We ran WC on cubic perovskite CaSnO3 [Pm-3m] and found that its heat of formation is -2.17 eV/atom.

When MgCu2PbTe4 [I-4] is calculated with PET-MAD-S 1.6 (machine-learned potential), the heat of formation is -0.37 eV/atom.

We ran r²SCAN on TiHfTe4 [Cmmm] and found that its heat of formation is -0.76 eV/atom.

When NbFeS4 [Cmmm] is calculated with GGA-PBE, the heat of formation is -0.55 eV/atom.